Simulation summary

compound, case, method, remark, result
"OH- and H-passivated Si(100)-2×1 (one of each per dimer, OH lining one side of the row and H the other)", "S atom (in F2S, which has no bond to the surface; bonded to 2 F; accepting an H bond from O) of reacted SF4 (split into F2S (with no bond to the surface) and 2 × F (on Si)), 0.85 nm⁻² coverage", PBEsol ΔSCF on r2SCAN+rVV10 geometries, "not checked against measurements; the surface is metastable, as it has a lower form; other products may be lower; less sure, as electrons probably drifted into a level that the hole pulls down; a charge-transfer final state, so the main line may lie higher", "S 2p3/2 XPS peak shift in binding energy, referenced to S with 4 bonded F neighbours in SF4 vapour -6.84 eV"
(010) β-Ga2O3 hydroxylated to 5.8 bridging and 5.8 terminal OH/nm², "S atom (in CH3O3S; bonded to 3 O and C; accepting an H bond from O) of the adsorbed product of the step OH* + MeSO3H → O3SMe* + H2O, 0.73 nm⁻² coverage", HSE06 ΔSCF on r2SCAN+rVV10 geometries, not checked against measurements; the product may have lower forms, S 2p3/2 XPS chemical shift vs. gas-phase CH3SO3H (S bonded to 3 O and C) -1.41 eV